| Crystal | System | Method | Remark | Result |
|---|---|---|---|---|
| α-cristobalite SiO2(101) surface with 4.9 single silanol groups per nm² | band of the skeletal bend at C bonded to three C and N (mixed with the skeletal bend at Mo bonded to three N and O; rock of CH3 bonded to C; one mode per cell) at the reacting site after the step O-H* + Mo(NtBu)2(NMe2)2 → O-Mo(NtBu)2(NMe2)* + HNMe2, 1.6 nm² cell | r2SCAN+rVV10 | not checked against measurements; the product may have lower forms | IR intensity per cell from the dynamic dipole normal to the surface 0.6 km/mol |
| solution-phase (water) cleavage of Si-H in cluster SiH(CH3)2-H representing H-rich SiC or SiCO, by HF2⁻ | 3 further explicit waters, etchant at 1 mol/L, direct path with no adduct | ωB97M-V/SMD//B3LYP-D4 | this method missed its lab check | gas-phase electronic contribution to ΔG‡ at 25 °C 51.4 kJ/mol; continuum solvation contribution to the Gibbs energy of activation at 25 °C 8.7 kJ/mol; zero-point vibrational energy (ZPVE) contribution to the Gibbs energy of activation at 25 °C -7.8 kJ/mol; thermal enthalpy contribution to the Gibbs free energy of activation at 25 °C 11.0 kJ/mol; ΔG‡ − ΔH‡ at 25 °C (entropic term, −TΔS‡) 20.4 kJ/mol |
| a Si vacancy near the interface of SiO2 on Si0.5Ge0.5(001) strained to Si | 7.9 Å into the Si0.5Ge0.5 from interface 1, at a site bonded to 2 Ge + 2 Si | HISS | one site in one model; one charge is only metastable; the defect moves or rebonds away from this site; the same calculation in HSE06 missed its lab check | ε(-2/-3) − E_VBM, Si0.5Ge0.5 1.28 eV |
| 3C-silicon carbide | Au_{Si}, 3C polytype, charge -2, spin 1/2, about Cs symmetry, nucleus: Si with 4 C at 1.84 to 1.91 Å, 1.84 Å from the atom with the most spin, mean of 2 alike | r2SCAN on HSE06 geometries | - | net spin within the atom's Voronoi cell 0.010 electrons |